Crystal  Space group  System  Functional  Remark  Result  lab value
Sm3Co11B4  P6/mmm  -  PBE  -  unit cell dimension a 5.090 Å; lattice parameter c 9.714 Å  a = 5.089 Å (Ce3Co11B4 type, 298 K)
SnSi4  Cm  -1% biaxial strain in the (010) plane  PBE  doubtful: the gap is so narrow that the bands may be inverted  hole effective mass (harmonic mean over directions) 0.185 mₑ  -
orthorhombic Au4In3Sn  Pmm2  under uniaxial strain of -3.6% in the [001] direction  CHGNet 0.3.0 (machine-learned potential)  -  strain energy 0.187 meV/atom; σ (uniaxial, tension positive) -0.010 GPa  -
cubic perovskite PbSnO3  Pm-3m  -  optB88-vdW  -  compression modulus 135 GPa  -
rhombohedral MgPbSSe  R3m  -  PET-MAD-S 1.6 (machine-learned potential)  -  V/N 23.4 Å^3/atom  -
trigonal GeSiC  P3m1  -  LDA  -  near-Fermi-level density of states (DOS, window half-width ≈ 0.2 eV) 0.182 states/eV per atom  -
MnFe3B4  Pm  -2% biaxial strain in the (001) plane  r2SCAN  -  net magnetization 0.92 Bohr magnetons per atom  -
AlN  F-43m  -  PBEsol  -  compression modulus 200 GPa  AlN (wurtzite, P63mc): bulk modulus 210 GPa (derived from measured elastic constants)
orthorhombic Ru3Pd2Ge2Si3  Cmmm  1.5 GPa  PBEsol  -  near-Fermi-level density of states (DOS, window half-width ≈ 0.2 eV) 0.310 states/eV per atom  -
rhombohedral nickel monotelluride (NiTe)  R3m  -  WC  -  near-Fermi-level density of states (DOS, window half-width ≈ 0.2 eV) 0.545 states/eV per atom  -
tetragonal Pb3SnTi2O9  P4/mmm  -  HSE06  -  calculated lowest direct bandgap 2.983 eV  -
rhombohedral Sn2SeTe  R-3m  -  PBEsol  -  crystal density 6.479 g/cm3; average nearest-neighbor distance 3.020 Å; unit cell dimension a 4.324 Å; lattice parameter c 21.08 Å; average nearest-neighbor distance at the 6-coordinate Sn site 3.054 Å  -
tetragonal lead zirconate titanate 50/50 (Pb2ZrTiO6)  P4/mmm  -  HSEsol  -  calculated lowest direct bandgap 2.801 eV  -
monoclinic K6TaNbSe16  C2  +2% (001) biaxial strain, out-of-plane dimension fixed  SevenNet-0 (machine-learned potential)  -  strain energy 1.477 meV/atom; avg. in-plane stress (+ = tension) 0.370 GPa  -
orthorhombic Pd3CuSn2  Immm  -  r2SCAN  -  crystal density 10.06 g/cm3; average nearest-neighbor distance 2.680 Å; unit cell dimension a 3.558 Å; unit-cell edge length b 4.219 Å; lattice parameter c 13.64 Å; mean first-shell distance at the Pd site 2.775 Å  -
Si  P63/mmc  -  PET-OMAD-S (machine-learned potential)  -  lowest optical phonon frequency at Γ (imaginary shown as negative) -25.89 cm-1  -
Ba2TiSnO6  P4/mmm  -0.75% uniaxial strain along [100]  SevenNet-0 (machine-learned potential)  -  V/N 13.8 Å^3/atom  -
ZnMnTe2  Pmmm  -  PET-OMat-S (machine-learned potential)  -  ΔHf -0.14 eV per atom  -
rhombohedral NbTaC  R3m  -  RPBE  -  calculated energy gap 0.00 eV  -
rhombohedral In2PAs  R3m  -  PBE  -  V/N 28.0 Å^3/atom  -
orthorhombic LiMnSnO4  Pmc21  spin polarisation off  PBEsol  -  unit cell dimension a 3.051 Å; unit-cell edge length b 5.090 Å; lattice parameter c 9.489 Å; crystal density 5.513 g/cm3; average nearest-neighbor distance 1.922 Å  -
rhombohedral InGaSe2  R3m  under uniaxial strain of +4.5% in the [1-100] direction  LDA  without LO-TO splitting  highest-frequency Γ mode without LO–TO splitting 264 cm-1  -
GeSb2Se4  -  sheet, +2% uniaxial strain in its plane, at right angles to a shortest lattice vector  r2SCAN  doubtful: the gap is so narrow that the bands may be crossed or inverted  calculated energy gap 0.13 eV  -
Zr2CN  P4/mmm  -  SevenNet-0 (machine-learned potential)  -  compression modulus 240 GPa  -